Simulation summary

| Formula | Case | Theory | Remark | Activation barrier (from the adsorbed state) [eV] | Transition-state energy (relative to the separated reactants) [eV] | Reverse barrier (from the adsorbed products) [eV] | Overall barrier (largest rise from any state to a later one, desorption included) [eV] |
|---|---|---|---|---|---|---|---|
| α-cristobalite SiO2(101) with 4.9 F per nm² | ligand transfer F* + GeCl4 → Cl* + GeFCl3, which hands Cl to a top Si atom (originally bonded to 3 O and 1 F), 1.63 nm² cell | r2SCAN+rVV10 | this method missed its lab check on barriers | 2.06 | 1.68 | 1.36 | 2.06 |